Relaxed structures from a DFT study of these cases:
- the etch step (*Ge)(*Si)GeH2 + H(g) → (*Ge)GeH3 + *Si• (H• breaking the Ge-Si back bond, from the Ge side; once the site has reacted with 1 H2) on Si0.5Ge0.5(100)-(2×1), with one H on each dimer atom
- the etch step H(g) → H (on the site's neighbour Si), with none of the surface's bonds parted (the first reaction of H• near the Ge-Si back bond of (*Ge)(*Si)GeH2; once the site has reacted with 1 H2) on Si0.5Ge0.5(100)-(2×1), with one H on each dimer atom

They can include metastable forms, forms that only their symmetry keeps from distorting, and reference structures, such as a clean host or a free molecule. Many lattices were held, and may come from another functional. Learned potentials proposed many of the starting structures, and made any amorphous part.

A slab (28 Ge, 26 H and 28 Si atoms), relaxed in r2SCAN+rVV10 with the first 32 atoms held:
82
Lattice="11.0667 0 0 0 11.0667 0 0 0 22.5" pbc="T T F"
H 3.598 0.842 6.015
H 9.121 0.841 6.005
H 4.704 1.916 6.021
H 10.257 1.954 6.036
H 0.807 3.582 6.037
H 6.372 3.599 6.016
H 1.93 4.685 6.029
H 7.483 4.721 6.046
H 9.133 6.326 6.044
H 3.584 6.371 6
H 4.724 7.489 6.036
H 10.237 7.505 6.044
H 0.831 9.102 6.049
H 6.342 9.119 6.042
H 1.928 10.234 6.016
H 7.467 10.225 6.018
Ge 2.767 0 6.959
Ge 8.3 0 6.959
Si 0 2.767 6.959
Ge 5.533 2.767 6.959
Ge 2.767 5.533 6.959
Si 8.3 5.533 6.959
Si 0 8.3 6.959
Si 5.533 8.3 6.959
Si 1.383 1.383 8.343
Ge 6.917 1.383 8.343
Si 4.15 4.15 8.343
Ge 9.683 4.15 8.343
Si 1.383 6.917 8.343
Si 6.917 6.917 8.343
Ge 4.15 9.683 8.343
Ge 9.683 9.683 8.343
Si 2.73 2.788 9.676
Si 0.048 5.529 9.706
Ge 5.532 5.536 9.724
Ge 2.755 8.278 9.745
Si 8.276 8.292 9.689
Si 5.531 11.054 9.72
Ge 11.059 0.051 9.766
Ge 8.332 2.742 9.789
Ge 4.089 1.358 11.04
Ge 9.694 6.927 11.039
Si 1.366 4.123 11.095
Si 6.934 4.167 11.064
Si 1.395 9.705 11.059
Ge 6.906 9.662 11.128
Si 9.71 1.403 11.239
Ge 4.162 6.919 11.231
Ge 5.53 2.778 12.373
Si 8.279 5.549 12.366
Ge 0.029 8.372 12.442
Si 2.722 11.01 12.434
Si 0.045 2.792 12.554
Ge 2.713 5.462 12.588
Si 5.569 8.316 12.617
Ge 8.305 11.049 12.608
Si 1.419 1.323 13.834
Si 6.989 6.84 13.848
Ge 6.821 1.433 13.937
Ge 9.633 4.24 13.855
Ge 1.313 6.943 13.945
Si 9.735 9.645 13.93
Si 4.123 9.739 13.852
Ge 4.216 4.078 13.953
Si 4.989 0.45 15.124
Si 6.062 5.079 15.115
Ge 8.793 7.786 15.136
Si 10.989 0.11 15.188
Ge 3.248 2.178 15.156
Ge 7.773 3.323 15.162
Si 10.523 6.049 15.154
Ge 2.902 8.239 15.25
H 10.031 1.095 15.772
H 3.923 7.244 15.831
H 0.639 10.535 16.323
H 2.242 8.94 16.441
H 5.344 0.049 16.517
H 5.732 5.482 16.512
H 2.831 2.523 16.604
H 8.18 2.986 16.614
H 10.851 5.647 16.552
H 8.359 8.145 16.575

A slab (28 Ge, 27 H and 28 Si atoms, net moment 1 μB), relaxed in r2SCAN+rVV10 with the first 32 atoms held:
83
Lattice="11.0667 0 0 0 11.0667 0 0 0 25" pbc="T T F"
H 3.598 0.842 6.015
H 9.121 0.841 6.005
H 4.704 1.916 6.021
H 10.257 1.954 6.036
H 0.807 3.582 6.037
H 6.372 3.599 6.016
H 1.93 4.685 6.029
H 7.483 4.721 6.046
H 9.133 6.326 6.044
H 3.584 6.371 6
H 4.724 7.489 6.036
H 10.237 7.505 6.044
H 0.831 9.102 6.049
H 6.342 9.119 6.042
H 1.928 10.234 6.016
H 7.467 10.225 6.018
Ge 2.767 0 6.959
Ge 8.3 0 6.959
Si 0 2.767 6.959
Ge 5.533 2.767 6.959
Ge 2.767 5.533 6.959
Si 8.3 5.533 6.959
Si 0 8.3 6.959
Si 5.533 8.3 6.959
Si 1.383 1.383 8.343
Ge 6.917 1.383 8.343
Si 4.15 4.15 8.343
Ge 9.683 4.15 8.343
Si 1.383 6.917 8.343
Si 6.917 6.917 8.343
Ge 4.15 9.683 8.343
Ge 9.683 9.683 8.343
Si 2.725 2.801 9.662
Si 0.047 5.531 9.71
Ge 5.523 5.539 9.723
Ge 2.754 8.277 9.748
Si 8.29 8.287 9.7
Si 5.536 11.049 9.722
Ge 11.054 0.048 9.764
Ge 8.327 2.744 9.789
Ge 4.098 1.382 11.009
Si 1.359 4.119 11.093
Si 6.931 4.173 11.061
Ge 9.725 6.935 11.071
Si 1.404 9.717 11.058
Ge 6.902 9.65 11.139
Si 9.699 1.395 11.236
Ge 4.151 6.912 11.236
Ge 5.535 2.771 12.372
Si 8.274 5.553 12.362
Si 2.731 11.047 12.397
Si 0.032 2.783 12.547
Ge 0.077 8.394 12.491
Ge 2.705 5.448 12.592
Si 5.548 8.304 12.63
Ge 8.301 11.037 12.619
Si 1.416 1.324 13.82
Ge 9.603 4.212 13.839
Si 4.128 9.798 13.779
Ge 6.802 1.409 13.943
Ge 4.215 4.066 13.949
Si 6.977 6.833 13.853
Si 9.736 9.643 13.949
Ge 1.332 6.909 13.997
Si 4.954 0.436 15.133
Si 6.06 5.062 15.117
Si 10.488 6.012 15.125
Ge 8.786 7.772 15.135
Si 0.011 0.034 15.198
Ge 3.234 2.179 15.154
Ge 7.76 3.298 15.161
H 4.254 7.561 15.606
Ge 2.765 7.372 15.918
H 10.202 0.968 15.965
H 0.84 10.349 16.181
H 5.327 0.038 16.521
H 5.732 5.455 16.517
H 10.814 5.613 16.526
H 2.806 2.536 16.596
H 8.186 2.981 16.613
H 8.358 8.122 16.577
H 2.641 6.053 16.702
H 2.287 8.513 16.814

A slab (28 Ge, 27 H and 28 Si atoms, net moment 1 μB), relaxed in r2SCAN+rVV10 with the first 32 atoms held:
83
Lattice="11.0667 0 0 0 11.0667 0 0 0 25" pbc="T T F"
H 3.598 0.842 6.015
H 9.121 0.841 6.005
H 4.704 1.916 6.021
H 10.257 1.954 6.036
H 0.807 3.582 6.037
H 6.372 3.599 6.016
H 1.93 4.685 6.029
H 7.483 4.721 6.046
H 9.133 6.326 6.044
H 3.584 6.371 6
H 4.724 7.489 6.036
H 10.237 7.505 6.044
H 0.831 9.102 6.049
H 6.342 9.119 6.042
H 1.928 10.234 6.016
H 7.467 10.225 6.018
Ge 2.767 0 6.959
Ge 8.3 0 6.959
Si 0 2.767 6.959
Ge 5.533 2.767 6.959
Ge 2.767 5.533 6.959
Si 8.3 5.533 6.959
Si 0 8.3 6.959
Si 5.533 8.3 6.959
Si 1.383 1.383 8.343
Ge 6.917 1.383 8.343
Si 4.15 4.15 8.343
Ge 9.683 4.15 8.343
Si 1.383 6.917 8.343
Si 6.917 6.917 8.343
Ge 4.15 9.683 8.343
Ge 9.683 9.683 8.343
Si 2.732 2.782 9.683
Si 0.05 5.528 9.703
Ge 5.534 5.532 9.717
Ge 2.746 8.287 9.74
Si 8.276 8.293 9.687
Si 5.529 11.056 9.72
Ge 0.004 0.047 9.78
Ge 8.331 2.74 9.786
Ge 9.703 6.933 11.033
Ge 4.092 1.346 11.062
Si 1.363 4.12 11.096
Si 6.937 4.167 11.059
Si 1.429 9.719 11.095
Ge 6.904 9.667 11.124
Si 9.701 1.4 11.242
Ge 4.145 6.916 11.2
Ge 5.52 2.796 12.372
Si 8.298 5.537 12.352
Ge 0.02 8.395 12.441
Si 2.78 10.993 12.5
Si 0.041 2.782 12.55
Ge 2.692 5.49 12.575
Si 5.571 8.28 12.572
Ge 8.282 11.056 12.621
Si 1.425 1.322 13.836
Si 6.999 6.833 13.808
Ge 6.792 1.453 13.947
Ge 4.208 4.127 13.93
Ge 9.639 4.236 13.857
Ge 1.299 6.971 13.94
Si 9.723 9.659 13.935
Si 4.349 9.624 14.125
Si 6.064 5.099 15.099
Si 10.515 6.059 15.145
Ge 8.777 7.79 15.12
H 5.557 9.262 15.069
Si 10.995 0.113 15.195
Si 4.932 0.606 15.206
Ge 3.184 2.288 15.16
Ge 7.767 3.337 15.159
Ge 2.889 8.165 15.329
H 10.05 1.097 15.801
H 3.785 7.074 15.94
H 0.653 10.518 16.313
H 5.735 5.516 16.492
H 10.846 5.667 16.546
H 2.209 8.875 16.504
H 5.311 0.275 16.61
H 2.745 2.663 16.593
H 8.163 2.998 16.614
H 8.324 8.136 16.555

A slab (28 Ge, 27 H and 28 Si atoms, net moment 1 μB), relaxed in r2SCAN+rVV10 with the first 32 atoms held:
83
Lattice="11.0667 0 0 0 11.0667 0 0 0 25" pbc="T T F"
H 3.598 0.842 6.015
H 9.121 0.841 6.006
H 4.704 1.916 6.021
H 10.257 1.954 6.036
H 0.807 3.582 6.037
H 6.372 3.599 6.017
H 1.93 4.685 6.029
H 7.483 4.721 6.046
H 9.133 6.326 6.044
H 3.584 6.371 6
H 4.724 7.488 6.036
H 10.237 7.505 6.044
H 0.831 9.102 6.049
H 6.342 9.119 6.042
H 1.928 10.234 6.017
H 7.467 10.225 6.018
Ge 2.767 0 6.959
Ge 8.3 0 6.959
Si 0 2.767 6.959
Ge 5.533 2.767 6.959
Ge 2.767 5.533 6.959
Si 8.3 5.533 6.959
Si 0 8.3 6.959
Si 5.533 8.3 6.959
Si 1.383 1.383 8.343
Ge 6.917 1.383 8.343
Si 4.15 4.15 8.343
Ge 9.683 4.15 8.343
Si 1.383 6.917 8.343
Si 6.917 6.917 8.343
Ge 4.15 9.683 8.343
Ge 9.683 9.683 8.343
Si 2.723 2.802 9.665
Si 0.047 5.531 9.711
Ge 5.526 5.535 9.725
Ge 2.754 8.275 9.748
Si 8.291 8.285 9.7
Si 5.535 11.049 9.721
Ge 11.055 0.047 9.765
Ge 8.328 2.743 9.79
Ge 4.097 1.382 11.012
Si 1.359 4.121 11.099
Si 6.931 4.169 11.065
Ge 9.722 6.933 11.072
Si 1.4 9.712 11.058
Ge 6.906 9.652 11.134
Si 9.702 1.396 11.237
Ge 4.149 6.907 11.236
Ge 5.536 2.768 12.378
Si 8.274 5.549 12.365
Si 2.724 11.045 12.397
Ge 0.073 8.39 12.491
Si 0.034 2.783 12.551
Ge 2.707 5.449 12.603
Si 5.553 8.301 12.621
Ge 8.305 11.037 12.618
Si 1.414 1.322 13.827
Ge 9.605 4.213 13.844
Si 4.141 9.804 13.759
Ge 6.809 1.408 13.947
Si 6.977 6.832 13.854
Ge 4.217 4.064 13.957
Ge 1.329 6.915 14.003
Si 9.735 9.642 13.952
Si 4.959 0.43 15.129
Si 6.06 5.064 15.123
Si 10.49 6.014 15.132
Ge 8.784 7.772 15.137
Si 11.05 0.058 15.203
Ge 3.237 2.172 15.159
Ge 7.762 3.3 15.167
H 4.257 7.454 15.537
H 10.152 1.014 15.917
Ge 2.765 7.53 15.881
H 0.781 10.406 16.234
H 5.325 0.007 16.512
H 5.73 5.461 16.522
H 10.813 5.614 16.533
H 2.467 8.873 16.543
H 2.814 2.521 16.604
H 8.185 2.974 16.617
H 8.353 8.122 16.579
H 2.493 6.414 16.906

A slab (28 Ge, 27 H and 28 Si atoms, net moment 1 μB), relaxed in r2SCAN+rVV10 with the first 32 atoms held:
83
Lattice="11.0667 0 0 0 11.0667 0 0 0 25" pbc="T T F"
H 3.598 0.842 6.015
H 9.121 0.841 6.005
H 4.704 1.916 6.021
H 10.257 1.954 6.036
H 0.807 3.582 6.037
H 6.372 3.599 6.016
H 1.93 4.685 6.029
H 7.483 4.721 6.046
H 9.133 6.326 6.044
H 3.584 6.371 6
H 4.724 7.489 6.036
H 10.237 7.505 6.044
H 0.831 9.102 6.049
H 6.342 9.119 6.042
H 1.928 10.234 6.016
H 7.467 10.225 6.018
Ge 2.767 0 6.959
Ge 8.3 0 6.959
Si 0 2.767 6.959
Ge 5.533 2.767 6.959
Ge 2.767 5.533 6.959
Si 8.3 5.533 6.959
Si 0 8.3 6.959
Si 5.533 8.3 6.959
Si 1.383 1.383 8.343
Ge 6.917 1.383 8.343
Si 4.15 4.15 8.343
Ge 9.683 4.15 8.343
Si 1.383 6.917 8.343
Si 6.917 6.917 8.343
Ge 4.15 9.683 8.343
Ge 9.683 9.683 8.343
Si 2.725 2.801 9.663
Si 0.047 5.531 9.71
Ge 5.523 5.539 9.723
Ge 2.754 8.277 9.749
Si 8.29 8.287 9.701
Si 5.536 11.049 9.722
Ge 11.055 0.048 9.765
Ge 8.327 2.744 9.789
Ge 4.098 1.382 11.009
Si 1.359 4.119 11.093
Si 6.931 4.173 11.061
Ge 9.725 6.936 11.071
Si 1.404 9.717 11.058
Ge 6.902 9.651 11.139
Si 9.7 1.395 11.236
Ge 4.151 6.912 11.237
Ge 5.536 2.771 12.372
Si 8.273 5.553 12.362
Si 2.731 11.047 12.397
Si 0.032 2.784 12.548
Ge 0.077 8.394 12.492
Ge 2.705 5.449 12.593
Si 5.548 8.305 12.63
Ge 8.301 11.038 12.62
Si 1.416 1.324 13.82
Ge 9.602 4.212 13.838
Si 4.128 9.798 13.779
Ge 6.803 1.41 13.944
Ge 4.214 4.066 13.948
Si 6.977 6.834 13.852
Si 9.735 9.643 13.95
Ge 1.332 6.909 14
Si 4.955 0.437 15.133
Si 6.059 5.064 15.116
Si 10.487 6.012 15.126
Ge 8.785 7.772 15.135
Si 0.011 0.035 15.199
Ge 3.234 2.178 15.155
Ge 7.76 3.301 15.162
H 4.242 7.575 15.625
Ge 2.754 7.371 15.929
H 10.201 0.971 15.963
H 0.839 10.351 16.183
H 5.327 0.037 16.521
H 5.73 5.459 16.516
H 10.811 5.612 16.526
H 2.807 2.536 16.596
H 8.185 2.984 16.614
H 8.356 8.122 16.577
H 2.637 6.048 16.709
H 2.261 8.505 16.825

A slab (28 Ge, 27 H and 28 Si atoms, net moment 1 μB), relaxed in r2SCAN+rVV10 with the first 32 atoms held:
83
Lattice="11.0667 0 0 0 11.0667 0 0 0 25" pbc="T T F"
H 3.598 0.842 6.015
H 9.121 0.841 6.005
H 4.704 1.916 6.021
H 10.257 1.954 6.036
H 0.807 3.582 6.037
H 6.372 3.599 6.016
H 1.93 4.685 6.029
H 7.483 4.721 6.046
H 9.133 6.326 6.044
H 3.584 6.371 6
H 4.724 7.489 6.036
H 10.237 7.505 6.044
H 0.831 9.102 6.049
H 6.342 9.119 6.042
H 1.928 10.234 6.016
H 7.467 10.225 6.018
Ge 2.767 0 6.959
Ge 8.3 0 6.959
Si 0 2.767 6.959
Ge 5.533 2.767 6.959
Ge 2.767 5.533 6.959
Si 8.3 5.533 6.959
Si 0 8.3 6.959
Si 5.533 8.3 6.959
Si 1.383 1.383 8.343
Ge 6.917 1.383 8.343
Si 4.15 4.15 8.343
Ge 9.683 4.15 8.343
Si 1.383 6.917 8.343
Si 6.917 6.917 8.343
Ge 4.15 9.683 8.343
Ge 9.683 9.683 8.343
Si 2.723 2.803 9.664
Si 0.047 5.532 9.711
Ge 5.524 5.536 9.724
Ge 2.754 8.276 9.747
Si 8.291 8.285 9.698
Si 5.535 11.05 9.72
Ge 11.054 0.048 9.764
Ge 8.328 2.744 9.789
Ge 4.096 1.382 11.01
Si 1.36 4.122 11.098
Si 6.931 4.171 11.062
Ge 9.722 6.934 11.07
Si 1.4 9.713 11.055
Ge 6.907 9.652 11.133
Si 9.702 1.397 11.237
Ge 4.149 6.909 11.235
Ge 5.536 2.77 12.374
Si 8.275 5.551 12.364
Si 2.723 11.048 12.394
Ge 0.072 8.391 12.489
Si 0.034 2.785 12.55
Ge 2.706 5.451 12.602
Si 5.555 8.302 12.618
Ge 8.306 11.038 12.617
Si 1.415 1.323 13.826
Ge 9.605 4.214 13.842
Si 4.146 9.809 13.752
Ge 6.809 1.411 13.943
Si 6.979 6.834 13.852
Ge 4.217 4.066 13.954
Ge 1.328 6.917 14.001
Si 9.736 9.644 13.95
Si 4.962 0.432 15.125
Si 6.061 5.067 15.121
Si 10.49 6.015 15.129
Ge 8.785 7.775 15.136
Si 11.049 0.061 15.202
Ge 3.239 2.172 15.157
Ge 7.762 3.303 15.164
H 4.253 7.462 15.537
H 10.148 1.02 15.908
Ge 2.761 7.536 15.879
H 0.776 10.415 16.239
H 5.329 0.008 16.507
H 5.73 5.463 16.52
H 10.815 5.617 16.53
H 2.46 8.882 16.531
H 2.818 2.519 16.603
H 8.184 2.975 16.615
H 8.354 8.126 16.578
H 2.489 6.427 16.912
